formula & symmetry & system & method & remark & result \\
\hline
NaCl-type RaO & - & - & r2SCAN & - & Poisson's ratio from the Hill-averaged bulk and shear moduli 0.295; polycrystalline longitudinal sound velocity 3.618 km/s; transverse sound velocity v$_t$ of the polycrystalline aggregate 1.952 km/s; elastic Debye temperature θ$_D$ 226.3 K \\
CaSnS3 & Pm-3m & at 12 GPa & vdW-DF-cx & - & Poisson's ratio from the Hill-averaged bulk and shear moduli 0.343; polycrystalline longitudinal sound velocity 6.422 km/s; transverse sound velocity v$_t$ of the polycrystalline aggregate 3.136 km/s; elastic Debye temperature θ$_D$ 375.1 K \\
Mo$_7$Ru & Im$\bar{3}$m, No. 229 & fixed V$_7$Ru cell & PBEsol & - & Poisson's ratio from the Hill-averaged bulk and shear moduli 0.348; polycrystalline longitudinal sound velocity 7.803 km/s; transverse sound velocity v$_t$ of the polycrystalline aggregate 3.763 km/s; elastic Debye temperature θ$_D$ 537.1 K \\
CoPS & P213 & - & r2SCAN & - & Poisson's ratio from the Hill-averaged bulk and shear moduli 0.162; polycrystalline longitudinal sound velocity 8.191 km/s; transverse sound velocity v$_t$ of the polycrystalline aggregate 5.203 km/s; elastic Debye temperature θ$_D$ 722.0 K \\
Ta$_7$Co & Pm$\bar{3}$, No. 200 & - & r2SCAN & - & Poisson's ratio from the Hill-averaged bulk and shear moduli 0.329; polycrystalline longitudinal sound velocity 4.473 km/s; transverse sound velocity v$_t$ of the polycrystalline aggregate 2.257 km/s; elastic Debye temperature θ$_D$ 291.1 K \\
LaRh3B & Pm-3m & - & PBEsol & - & Poisson's ratio from the Hill-averaged bulk and shear moduli 0.329; polycrystalline longitudinal sound velocity 5.287 km/s; transverse sound velocity v$_t$ of the polycrystalline aggregate 2.668 km/s; elastic Debye temperature θ$_D$ 360.6 K \\
CsCl-type NpAs & - & - & PBEsol & - & Poisson's ratio from the Hill-averaged bulk and shear moduli 0.370; polycrystalline longitudinal sound velocity 3.429 km/s; transverse sound velocity v$_t$ of the polycrystalline aggregate 1.557 km/s; elastic Debye temperature θ$_D$ 191.8 K \\
MnCu2Ga & Fm-3m & started as I4/mmm & MACE-MPA-0 (machine-learned potential) & - & Poisson's ratio from the Hill-averaged bulk and shear moduli 0.364 \\
ScAgLiAl & F$\bar{4}$3m, No. 216 & - & PBEsol & - & Poisson's ratio from the Hill-averaged bulk and shear moduli 0.231; polycrystalline longitudinal sound velocity 5.728 km/s; transverse sound velocity v$_t$ of the polycrystalline aggregate 3.386 km/s; elastic Debye temperature θ$_D$ 438.9 K \\
V$_3$IrN & Pm$\bar{3}$m, No. 221 & - & r2SCAN & - & Poisson's ratio from the Hill-averaged bulk and shear moduli 0.317; polycrystalline longitudinal sound velocity 6.617 km/s; transverse sound velocity v$_t$ of the polycrystalline aggregate 3.429 km/s; elastic Debye temperature θ$_D$ 501.9 K \\
Rb2PdH6 & Fm-3m & - & PBEsol & - & Poisson's ratio from the Hill-averaged bulk and shear moduli 0.290; polycrystalline longitudinal sound velocity 2.819 km/s; transverse sound velocity v$_t$ of the polycrystalline aggregate 1.532 km/s; elastic Debye temperature θ$_D$ 198.8 K \\
TiGeO$_4$ & Cmmm, No. 65 & - & r2SCAN & doubtful: two programs disagree under PBEsol & Poisson's ratio from the Hill-averaged bulk and shear moduli 0.267; polycrystalline longitudinal sound velocity 9.009 km/s \\
K$_2$SiH$_6$ & Fm$\bar{3}$m, No. 225 & - & HSE06 & - & Poisson's ratio from the Hill-averaged bulk and shear moduli 0.245; polycrystalline longitudinal sound velocity 4.704 km/s; transverse sound velocity v$_t$ of the polycrystalline aggregate 2.732 km/s; elastic Debye temperature θ$_D$ 381.6 K \\
MgTiNi$_4$ & F$\bar{4}$3m, No. 216 & fixed MgZrNi$_4$ cell & r2SCAN & - & Poisson's ratio from the Hill-averaged bulk and shear moduli 0.283; polycrystalline longitudinal sound velocity 5.819 km/s; transverse sound velocity v$_t$ of the polycrystalline aggregate 3.201 km/s; elastic Debye temperature θ$_D$ 450.4 K \\
Hf$_2$Rh$_6$C & Fm$\bar{3}$m, No. 225 & - & r2SCAN & - & Poisson's ratio from the Hill-averaged bulk and shear moduli 0.307; polycrystalline longitudinal sound velocity 5.554 km/s; transverse sound velocity v$_t$ of the polycrystalline aggregate 2.929 km/s; elastic Debye temperature θ$_D$ 403.9 K \\
Rb$_3$FeH$_6$ & Fm$\bar{3}$m, No. 225 & - & PBEsol & doubtful & Poisson's ratio from the Hill-averaged bulk and shear moduli 0.282; transverse sound velocity v$_t$ of the polycrystalline aggregate 1.917 km/s; elastic Debye temperature θ$_D$ 256.0 K \\